DFT results

formula & space group & system & method & remark & result \\
\hline
C4 Mo1 Ta2 W1 & Pmm2, orthorhombic & - & PBEsol & - & elastic Debye temperature 577.6 K \\
SrRuO4F & C2/m & - & LDA & - & density of states within about 0.4 eV of the Fermi level 0.549 states/eV per atom; spin polarisation near the Fermi level 27.67 %; largest spin moment on one atom 0.453 μB \\
beta-TaNO & - & -0.8% equibiaxial strain in (010) & r2SCAN & - & static dielectric constant 25.2 \\
Si1 Ti1 Zn2 & P4/mmm, tetragonal & -1% equibiaxial strain in (001) & HSE06 & - & lowest optical phonon at the zone centre (negative if imaginary) 156.3 cm⁻¹ \\
Cd1 S2 Se1 Zn2 & C222, orthorhombic & +1.5% equibiaxial strain in (001) & HISS & - & theoretical band gap 2.33 eV \\
H1 S1 Y1 & P$\bar{6}$m2, hexagonal & -1.6% equibiaxial strain in (11$\bar{2}$0) & PBEsol on HSE06 bands + SOC & - & electron mobility at 300 K (mean over directions) 310.8 cm²/(V s); electron mobility at 300 K (in the strained plane, on average) 287.5 cm²/(V s); electron mobility at 300 K (normal to the strained plane) 357.5 cm²/(V s); hole mobility at 300 K (mean over directions) 395.3 cm²/(V s); hole mobility at 300 K (in the strained plane, on average) 335.8 cm²/(V s); hole mobility at 300 K (normal to the strained plane) 514.3 cm²/(V s) \\
Ga4 N1 P2 Sb1 & R3m, rhombohedral & lattice parameters set to Ga$_{4}$NP$_{2}$As values & PBEsol & - & theoretical band gap 0.00 eV \\
Au1 Pd1 Sb2 & P$\bar{3}$m1, trigonal & - & PBEsol & - & resistivity times mean free path, ρλ (mean over directions) 11.69 10⁻¹⁶ Ω m²; resistivity times mean free path, ρλ (in the basal plane) 10.90 10⁻¹⁶ Ω m²; resistivity times mean free path, ρλ (along c) 13.66 10⁻¹⁶ Ω m²; Poisson's ratio (Hill average) 0.410; longitudinal speed of sound in a polycrystal 3.585 km/s; transverse speed of sound in a polycrystal 1.400 km/s \\
Ag2 Ga1 In1 Te4 & I$\bar{4}$, tetragonal & 8 GPa & rev-vdW-DF2 & - & volume 29.0 Å³ per atom \\
Hg1 Se5 Sn4 & I4/m, tetragonal & - & PET-MAD-S 1.6 (machine-learned potential) & - & elastic constant C44 16.81 GPa; Poisson's ratio (Hill average) 0.354; longitudinal speed of sound in a polycrystal 3.341 km/s; transverse speed of sound in a polycrystal 1.589 km/s; elastic Debye temperature 178.6 K \\
1T-HfSe$_{2}$ & P$\bar{3}$m1, trigonal & under uniaxial strain of -0.8% in the [1$\bar{1}$00] direction & rev-vdW-DF2 & - & volume 24.8 Å³ per atom \\
GdTaO4 & P2/c & -1% biaxial strain in the (001) plane & rev-vdW-DF2+U & - & largest spin moment on one atom 6.842 μB \\
Ca1 Cu1 Zn1 & P4/nmm, tetragonal & - & PBEsol & - & volume 19.8 Å³ per atom \\
Cs1 Li1 S2 Zn1 & I$\bar{4}$m2, tetragonal & - & HSE06 & doubtful: it includes the strain energy of another functional's geometry & formation energy -1.25 eV per atom \\
S1 Sn2 Te1 & Cm, monoclinic & - & LDA & - & volume 26.6 Å³ per atom \\
Li1 P1 S4 Zn1 & I$\bar{4}$, tetragonal & - & PBEsol on HSE06 bands + SOC & - & hole mobility at 300 K (mean over directions) 19.10 cm²/(V s); hole mobility at 300 K (in the basal plane) 19.89 cm²/(V s); hole mobility at 300 K (along c) 17.53 cm²/(V s) \\